r2SCAN meta-GGA gives Ba2Mg2PBiO in Cm a ΔH_f of -1.54 eV/atom.
r2SCAN-L gives Sc2S2Te in I4/mmm, no. 139 a ΔH_f of -1.49 eV/atom.
WC predicts that the magnesium molybdenum oxide Mg2MoO5 in Cmcm, no. 63 (remark: doubtful: it includes the strain energy of another functional's geometry) has a ΔH_f of -2.36 eV/atom.
BEEF-vdW predicts that Fe5Ni6Al intermetallic in Immm, no. 71 (remark: doubtful: it includes the strain energy of another functional's geometry) has a ΔH_f of -0.13 eV/atom.
DFT (PBEsol) predicts that HfTa3Nb4 in I4/mmm has a ΔH_f of 0.04 eV/atom.
r2SCAN meta-GGA gives the tantalum tungsten silicide TaWSi2 in R-3m, no. 166 a ΔH_f of 0.31 eV/atom.
r2SCAN-L predicts that FeIr2Al4 intermetallic in I4/mmm, no. 139 has a ΔH_f of -0.64 eV/atom.
HSE06 hybrid DFT predicts that In4SnS4 in Pa-3 has a ΔH_f of -0.60 eV/atom.